First-principles data

formula & space group & case & expt. & functional & ionisation energy [eV] \\
\hline
(11$\bar{1}$)-oriented Cs$_3$NpO$_4$(OH)$_2$·3H$_2$O surface & C2/c, No. 15 & top layer 2 H, then O (out of CsO$_2$), H, 2 Cs, CsO (out of CsO$_2$), O, OH, O$_3$H, H, H and H, from the bulk band edges & - & HSE06 & 5.50 \\
(10$\bar{1}$4)-oriented ordered Ga$_{0.5}$Al$_{1.5}$O$_3$ surface & R$\bar{3}$, No. 148 & top layer 4 O, then GaAl$_3$, from the bulk band edges & - & r²SCAN & 7.27 \\
SrCa2O3 & P-3m1 & (21-32) surface, ending in SrCa2O3 over SrCa2O3, from the bulk band edges & - & HSE06 & 4.81 \\
Ag$_3$(NO$_3$)$_2$(N$_3$) & Cmc2$_1$, No. 36 & (110) slab, top layer Ag, then O, from the bulk band edges & - & r²SCAN & 5.84 \\
barium yttrium molybdenum oxide (Ba$_2$YMoO$_6$) & P$\bar{1}$, No. 2 & (001) slab, top layer YMoO$_4$, then O, from the bulk band edges & - & HSE06 & 4.11 \\
LiBa2Cu3O6 & Fmmm & (111) surface, ending in O over LiCu2O3, from the bulk band edges & - & r²SCAN & 4.17 \\
gold tin phosphide (Au$_3$SnP$_7$) & P2$_1$/m, No. 11 & (010) slab, top layer half a layer of AuSnP, then Au, from the bulk band edges & - & r²SCAN & 4.56 \\
wurtzite AlSb & P63mc & (11-20) surface, ending in AlSb over AlSb, from the bulk band edges & AlSb (phase not stated): ionisation energy = 5.22 eV (photothreshold) & r2SCAN+rVV10 & 4.90 \\
(11$\bar{2}$0)-oriented cadmium sulfide surface & R3m, No. 160 & top layer CdS, then CdS, from the bulk band edges & CdS (phase not stated): ionisation energy = 7.26 eV (photothreshold) & HSE06 & 6.68 \\
platinum tin telluride (PtSnTe) & P2$_1$3, No. 198 & (110) slab, top layer half a layer of Te, then Pt$_2$SnTe, from the bulk band edges & - & r²SCAN & 5.00 \\
YRuO3 & Pnma & (001) surface, ending in 2 O over O, from the bulk band edges & - & HSE06 & 5.16 \\
(001)-oriented strontium lutetium oxide surface & Pnma, No. 62 & top layer O, then O and Sr, from the bulk band edges & - & r²SCAN & 5.34 \\
(100)-oriented åkermanite-type Sr$_2$CoSi$_2$O$_7$ surface & - & top layer O, then Sr, from the bulk band edges & - & r2SCAN+U & 5.91 \\
(10$\bar{1}$)-oriented Sr$_6$Bi$_2$AsP surface & P2$_1$/c, No. 14 & top layer 2 Sr, then Sr, from the bulk band edges & - & HSE06 & 3.26 \\
(100)-oriented PSe surface & P2$_1$/c, No. 14 & top layer Se, then PSe, from the bulk band edges & - & r2SCAN+rVV10 & 5.65 \\
strontium iridium phosphide (SrIr$_2$P$_2$) & P3$_2$21, No. 154 & (10$\bar{1}$1) slab, top layer P, then Ir, from the bulk band edges & - & r²SCAN & 4.21 \\
(110)-oriented RbMnP$_2$O$_7$ surface & P2$_1$/c, No. 14 & top layer O, then half a layer of Rb$_2$O$_2$ and Rb, from the bulk band edges & - & r2SCAN+U & 6.13 \\
Cu3VTe3S & R3m & (10-11) surface, ending in half a plane of Cu over Te, from the bulk band edges & - & r²SCAN & 4.28 \\
calcium nickel oxide (Ca$_2$Ni$_3$O$_8$) & C2/m, No. 12 & (110) slab, top layer O, then O and Ca, from the bulk band edges & - & HSE06 & 6.64 \\
(101)-oriented Sr$_2$CuInO$_3$S surface & P4/nmm, No. 129 & top layer O, then In, from the bulk band edges & - & HSE06 & 4.11 \\
In2AlAs3 & I-4m2 & (100) surface, ending in In2AlAs3 over In2AlAs3, from the bulk band edges & - & r2SCAN+rVV10 & 5.21 \\
γ-In2Se3 & P61 & (10-10) surface, ending in Se over half a plane of Se, 2 In, half a plane of Se and Se, from the bulk band edges & - & HSE06 & 5.98 \\
zinc aluminum chromium sulfide (ZnAlCrS$_4$) & Imma, No. 74 & (101) slab, top layer half a layer of Al, then Zn, from the bulk band edges & - & r²SCAN & 5.41 \\
(010)-oriented ordered Mg$_{0.25}$Zn$_{0.75}$S surface & Pm, No. 6 & top layer Zn$_2$S$_2$, then MgZnS$_2$, from the bulk band edges & - & r²SCAN & 6.60 \\